* HfZrO4 (space group Pc), Fe migration by the interstitial mechanism, an ordered alloy, path: the lowest for long-range travel along one line, charge +3: PBEsol (remark: a change of spin could lower the barrier; a rival form or path lies close; the supercell may bias an open shell's anisotropy; not checked against measurements) minimum eigenvalue of ΔP$_{ij}$ = P$_{ij}$(saddle) − ⟨P$_{ij}$(ground state)⟩, averaged over orientations, P being the elastic dipole tensor (positive for expansion) -18.7 eV, middle principal value of the elastic dipole difference between the transition state and the orientational average of the ground state, positive for expansion -6.7 eV, ΔP$_{max}$, largest principal elastic dipole of the transition state after subtracting the orientation-averaged ground-state dipole (positive for dilatation of the crystal) 13.6 eV
* copper, Cu-vacancy-assisted migration of Cu-site Ti, path: the lowest for long-range travel: RPBE (remark: a rival form or path lies close; the same calculation in PBEsol missed its lab check) minimum eigenvalue of ΔP$_{ij}$ = P$_{ij}$(saddle) − ⟨P$_{ij}$(ground state)⟩, averaged over orientations, P being the elastic dipole tensor (positive for expansion) -1.2 eV, middle principal value of the elastic dipole difference between the transition state and the orientational average of the ground state, positive for expansion 0.6 eV, ΔP$_{max}$, largest principal elastic dipole of the transition state after subtracting the orientation-averaged ground-state dipole (positive for dilatation of the crystal) 5.6 eV
* hexagonal close-packed titanium, $\mathrm{N_{i}}$ diffusion, path: the lowest for long-range travel: RPBE (remark: the same calculation in PBEsol missed its lab check) minimum eigenvalue of ΔP$_{ij}$ = P$_{ij}$(saddle) − ⟨P$_{ij}$(ground state)⟩, averaged over orientations, P being the elastic dipole tensor (positive for expansion) -3.3 eV, middle principal value of the elastic dipole difference between the transition state and the orientational average of the ground state, positive for expansion -0.4 eV, ΔP$_{max}$, largest principal elastic dipole of the transition state after subtracting the orientation-averaged ground-state dipole (positive for dilatation of the crystal) 8.5 eV
* boron nitride (space group F$\bar{4}$3m, no. 216), $\mathrm{Ti_{i}}$ diffusion, path: the lowest for long-range travel, charge +2: PBEsol (remark: a rival form or path lies close; not checked against measurements) minimum eigenvalue of ΔP$_{ij}$ = P$_{ij}$(saddle) − ⟨P$_{ij}$(ground state)⟩, averaged over orientations, P being the elastic dipole tensor (positive for expansion) -14.1 eV, middle principal value of the elastic dipole difference between the transition state and the orientational average of the ground state, positive for expansion 3.5 eV, ΔP$_{max}$, largest principal elastic dipole of the transition state after subtracting the orientation-averaged ground-state dipole (positive for dilatation of the crystal) 12.8 eV